r²SCAN+rVV10 run on bare Ir(111) surface, surface Ir atom (bonded to 9 Ir, and to Cl and Si of the adsorbate; 0.1 Å above the adsorbate-free surface's top heavy atom) beside intact adsorbed SiCl2, adsorbate coverage of 0.98 per nm² (remark: at best metastable, as a reacted form is lower) finished: shortest Ir–Ir bond length = 2.69 Å, length of the longest iridium–iridium bond = 2.81 Å, Ir–Cl bond length to the adsorbate = 2.55 Å, Ir–Si bond length to the adsorbate = 2.89 Å
HSE06 at r²SCAN's lattice run on calcium fluoride (Fm-3m), O-O pair (OF–OF), charge +2, Cs but nearly C2v symmetry, local vibrational mode: the only one, mainly a stretch of O-O finished: harmonic vibrational frequency = 1684 cm⁻¹
rev-vdW-DF2//r²SCAN+rVV10 run on amorphous Si3N4 slab bearing 4.3 NH2 and 4.3 NH per square nanometer of surface, etch step (*N)2(*NH)SiF + HF(g) + HF(g) → (*N)(*NH)SiF2 + *NH + HF(g) (HF breaking the Si-N back bond (to *N), with a second HF as the proton's relay), at the Si atom initially bonded to one F (1.61 Å) and three N (1.70, 1.78, 1.82 Å), 1.78 Å bond cleaved, 1.16 nm² surface cell (remark: not checked against measurements; a proton is already shared or passed in the adsorbed state; one patch of a glass that a learned potential made; one site of one small amorphous model; the surface is metastable, as it has a lower form) finished: simultaneous adsorption energy of both reactant molecules (below zero when bound) = -1.74 eV
r²SCAN ΔSCF on r²SCAN+rVV10 geometries run on (-111)-oriented monoclinic ZrO2 after surface hydroxylation (4.5 × 10¹⁴ OH/cm² in bridging sites), N atom (in C6H18N3Ti; bonded to 2 C and Ti, and to Zr of the surface; one of 2 alike) of the adsorbed product of the step O-H* + Ti(NMe2)4 → O-Ti(NMe2)3* + HNMe2, adsorbate coverage of 0.75 per nm² (remark: its lab check passed, but had no case like this; the product may have lower forms) finished: N 1s BE (vs. E_vac of the adsorbate-free surface, one-point calibration to experiment) = 402.55 eV
HSE06 on r²SCAN geometries run on amorphous ternary oxide containing indium and gallium in a mole ratio of 3 to 1, O atom (neighbours In at 2.08 Å (which has 4 O), In at 2.09 Å (4 O), In at 2.18 Å (6 O); 2.89 Å from the defect) at an O vacancy with one H 3.4 Å away (charge 0; as H on metal; the missing O was bonded to 2 In and 1 Ga; the metals nearest to the vacant site are In at 2.0 Å, In at 2.1 Å, In at 3.4 Å, In at 3.5 Å and In at 3.7 Å) (remark: a learned potential made the glass; this form is never the stable one in HSE06) finished: l = 0 component of the spin population in the atom's PAW augmentation sphere = 0.012 electrons, l = 1 projected spin population in the atom's PAW augmentation sphere = 0.132 electrons
HSE06 at r²SCAN's lattice run on hexagonal lanthanum oxide (P-3m1), Si-Zr pair (SiLa–ZrLa), charge +2, C1 but nearly Cs symmetry, local vibrational mode: the highest of 4 found about its light atoms, mainly a stretch of O-Si (remark: its lab check passed, but had no case like this) finished: harmonic vibrational frequency = 899 cm⁻¹
r²SCAN with HSE06 band edges run on ScAl7N8 (Cm), interstitial P, an ordered alloy (remark: a lower state may be missing; an unsure finite-size correction; the host's gap may be too narrow) finished: charge-state transition level (3+/0) referenced to the VBM = 2.38 eV, charge-state transition level (3+/0) under the CBM = 2.96 eV
r²SCAN+rVV10 run on bare Cu(111) surface, surface Cu atom (bonded to H and 9 Cu, and to Si of the adsorbate; 0.2 Å above the adsorbate-free surface's top heavy atom) beside the adsorbed product of the step SiH2* → SiH* + H* (earlier: SiH4 dissociates at its bond to H, then the fragment gives H to the face), adsorbate coverage of 1.14 per nm² (remark: the product may have lower forms) finished: Cu–H bond length = 1.72 Å, shortest Cu–Cu bond length = 2.51 Å, length of the longest copper–copper bond = 2.70 Å, Cu–Si bond length to the adsorbate = 2.65 Å
r²SCAN+rVV10 with HSE06 band edges run on Ge4Se3S (P-1), substitutional Sn on the S site (SnS), ordered alloy, at the chemical-potential limit that minimizes the defect formation energy, μ_Sn = -0.47 eV and μ_S = -0.6 eV referenced to the elements (remark: not checked against measurements) finished: formation energy in the +4 charge state with the Fermi level at the valence band maximum = 1.38 eV, formation energy in the +3 charge state with the Fermi level at the valence band maximum = 1.54 eV, formation energy in the +2 charge state with the Fermi level at the valence band maximum = 1.65 eV, formation energy in the +1 charge state with the Fermi level at the valence band maximum = 2.07 eV, formation energy in the 0 charge state with the Fermi level at the valence band maximum = 2.23 eV
hybrid DFT (HSE06) run on Al2O3 on GaAs(001) with Ga termination, O atom (bonded to 1 Al at 1.78 Å and 2 Ga at 1.85 to 2.26 Å; 2.3 Å from the defect's centre; 0.2 Å into the amorphous Al2O3 from the interface) at a Ga dangling bond (backed by two As and one O) (charge -1; 0.2 Å into the GaAs from the interface) in a stack (remark: one small model of the interface; includes a wider rearrangement of the stack) finished: ground-state IAO charge of O = -0.81 e
optB86b-vdW run on monolayer GaSe-type AlSe on a polar α-In2Se3-type Ga2Se3 monolayer, 1×1 on 1×1 supercells, polar layer strained to fit, its dipole pointing away from the GaSe-type AlSe on its sixfold side (remark: not checked against measurements) finished: valence band offset (GaSe-type AlSe's edge minus the polar layer's) = 0.064 eV, valence band edge of GaSe-type AlSe relative to the vacuum below the polar layer = -4.839 eV, conduction band offset (GaSe-type AlSe's edge minus the polar layer's) = 0.939 eV, conduction band edge of GaSe-type AlSe relative to the vacuum below the polar layer = -2.925 eV
LAK with a full core hole on r²SCAN geometries run on amorphous ternary oxide containing indium and gallium in a mole ratio of 1 to 2, O atom (of a hydroxyl; neighbours Ga at 1.97 Å (which has 5 O), Ga at 1.99 Å (6 O); H at 0.970 Å; 0.97 Å from the defect) at interstitial H (charge +1; as a hydroxyl; nearest metals Ga at 2.5 Å, Ga at 2.5 Å, Ga at 2.7 Å, Ga at 3.3 Å and Ga at 3.5 Å), smeared by 1 eV, energy axis anchored to the peak position measured for ZnO (remark: such values missed their lab check; a learned potential made the glass) finished: rising-edge energy at 0.25 Mb in the O K-edge absorption spectrum = 534.00 eV, O K-edge XAS centroid (528–548 eV) = 539.58 eV, photon energy of the 1st of 2 absorption maxima at the oxygen K edge = 536.2 eV, photon energy of O K-edge absorption peak 2 of 2 = 541.1 eV
HISS run on As DB (neighbors: 2 Ga, 1 In) with Cl added, close to the interface between Al2O3 and In0.5Ga0.5As(110), 1.0-Å depth in In0.5Ga0.5As relative to interface 2, where the lower (110) face of In0.5Ga0.5As meets Al2O3 (remark: one site in one model; one charge is only metastable; a lower structure may be missing; the passivant doesn't stay bonded at the defect; the defect moves or rebonds away from this site; the same calculation in HSE06 missed its lab check) finished: ε(-1/-2) − E_VBM, In0.5Ga0.5As = 1.11 eV
rev-vdW-DF2 run on SiH3SiH2SiH2 adsorbed on the Ru/Si-terminated (110) facet of RuSi with CsCl-type structure at an O precoverage of 12.3 per nm², slab cell with a surface area of 0.97 nm² (remark: this method missed its lab check on clean surfaces; the surface itself rearranges; the layer rearranges into a lower form than its reference; an adsorbate has partly split; the search may have missed a lower arrangement of the layer; may include a further rebuilding of the surface) finished: change in adsorption energy relative to the clean surface (positive = weaker binding) = 3.10 eV
ωB97M-V/SMD//B3LYP-D4 run on SiH(GeH3)2-GeH3 + ClO⁻ reaction in aqueous solution (Si–Ge bond oxidation, SiGe cluster model), reactants plus 3 explicit H2O, etchant conc. 1 M, multistep oxidative route (remark: this method missed its lab check) finished: ΔE_elec of the reactant complex vs. separated reactants = -28.7 kJ mol⁻¹, electronic energy of the first saddle point (Si–O bond formation) measured from the separated reactants = -19.9 kJ mol⁻¹, relative electronic energy of the adduct intermediate (separated reactants set to zero) = -21.4 kJ mol⁻¹, electronic energy of the second transition state relative to the separated reactants (Ge-O forms, Si-Ge breaks and O-Cl breaks) = 0.2 kJ/mol, electronic energy of the post-reactive complex measured from the reactants at infinite separation = -435.3 kJ mol⁻¹
ωB97M-V/SMD//B3LYP-D4 run on HF–H3PO4 mixed-etchant cleavage of the Si-O bond of Si(OH)2F-OH in aqueous solution, with 3 extra water molecules treated explicitly, 1 mol L⁻¹ preassembled etchant, via an associative pathway (remark: this method missed its lab check) finished: free energy of activation ΔG_act (25 °C, max. rise from reactants or any prior minimum) = 43.9 kJ mol⁻¹, log10 of the pseudo-first-order Eyring rate constant per bond in s⁻¹ at 25 °C and 1 mol/L preassociated etchant = 5.1
r²SCAN ΔSCF on r²SCAN+rVV10 geometries run on (NH2 + H)/Si(100)-(2×1) (one pair per dimer, all NH2 on one side of the row), surface N atom (bonded to 2 H and Si, and to Si of the adsorbate; donating an H bond to I, donating an H bond to N; level with the adsorbate-free surface's top heavy atom) beside reacted SiH2I2 (split into H2ISi (on N) and I (with no bond to the surface)), adsorbate coverage of 0.85 per nm² (remark: its lab check passed, but had no case like this; other products may be lower) finished: N 1s BE (vs. E_vac of the adsorbate-free surface, one-point calibration to experiment) = 403.94 eV
RPBE run on diffusion of the pair of substitutional P and a vacancy on Al sites along the Σ5 (310)[001] symmetric tilt grain boundary in CsCl-type IrAl (remark: not checked against measurements; a path might leave an antisite behind) finished: diffusion barrier along [1-30] = 3.87 eV, migration barrier along the easiest direction, referenced to bulk = -0.91 eV, migration barrier in the easiest direction minus the bulk's, plus the segregation energy = -2.41 eV
r²SCAN+rVV10 run on monolayer CuBiP2S6 in the CuInP2S6 structure, in a form with the mobile ion in the middle plane, moved towards the other metal, on the polar form's lattice (remark: not checked against measurements) finished: relative energy with respect to the polar structure = 176.49 meV per 10-atom cell
r²SCAN-D4//ωB97X-D3(BJ) run on the gas-phase dissociative electron attachment e⁻ + Mo(CO)(NH3) → Mo(NH3)⁻ (as loosely held pieces) + CO (remark: not checked against measurements) finished: reaction threshold energy from thermochemistry at 0 K = 1.27 eV
PBEsol on HSE06 geometries run on monoclinic HfO2 (P21/c), S on O's site next to Ta on Hf's site, charge 0, spin 1/2, on the O site with 3 Hf at a mean 2.08 Å, about C1 symmetry, nucleus: O with 1 Ta at 2.11 Å and 3 Hf at 2.14 to 2.25 Å, 2.11 Å from the atom with the most spin finished: ¹⁷O A_iso = 0.55 MHz, electron–nuclear dipolar coupling constant T for ¹⁷O (A∥ = A_iso + 2T) = -6.60 MHz, integrated spin magnetization in the atom's Voronoi volume = 0.061 electrons
HSE06 on r²SCAN+rVV10 geometries run on Ga-Gd co-doped wurtzite AlN with 8.33% Ga and 8.33% Gd on the cation sites, fully relaxed, one Al40Ga4Gd4N48 SQS, lowest unconstrained polarization switching pathway found for 48 f.u. (remark: not checked against measurements) finished: polarization switching barrier = 73.6 meV per formula unit
DFT (r2SCAN) run on Al8SbAs7 (F-43m), substitutional Cu on the Al site (CuAl), ordered alloy, 16e site, 3 As + 1 Sb neighbours at a mean 2.49 Å finished: Bader charge of the Cu atom in charge state -2 = 0.16 e
RPBE//rev-vdW-DF2 run on CH3 adsorbed on Al-terminated θ-CuAl2(001) precovered with 3.8 (Cp) per nm², slab cell with a surface area of 1.83 nm² (remark: the same calculation in rev-vdW-DF2 missed its lab check on clean surfaces; the surface itself rearranges; the search may have missed a lower arrangement of the layer; the clean surface's cell may differ in width) finished: change in adsorption energy relative to the clean surface (positive = weaker binding) = 0.73 eV